First-principles data

MACE-MPA-0 (machine-learned potential) gives Co3CuAl4 (P2/m) a volume of 12.2 Å³/atom.

DFT-LDA predicts that neutral antisite Ge on the Si sublattice (Ge_{Si}) (site 4 of 4) in CGe₇Si₄ (#8) (36-site supercell) has an electronic DOS in a window of about ±0.4 eV centered on the Fermi energy of 0.078 states/eV per atom.

r²SCAN+rVV10 predicts that the (11-20) surface of GaPbIO6 (P312) (5.2 Å film) has an ionisation energy of 6.72 eV.

DFT (PBEsol) gives Ca₂MgPt₄Sn₃ (#115) a cell parameter a of 4.383 angstrom and a c lattice constant of 11.17 angstrom.

hybrid DFT (HSE06) predicts that GaIn₃Sb₄ (#115) has a theoretical width of the largest electronic gap close to EF of 0.271 eV and a theoretical gap between the highest occupied and lowest unoccupied levels of 0.271 eV.

hybrid DFT (HSE06) predicts that Ag₄La₅Y (#123) has a theoretical VBM–CBM gap of 0.00 eV.

hybrid DFT (HSE06) gives Al₂Pd (110) (#225) (t_film = 6.2 Å) an electron work function of 4.46 eV.

DFT (r2SCAN) predicts that Rb2PoBr6 (Fm-3m) has a formation energy of -1.39 eV per atom.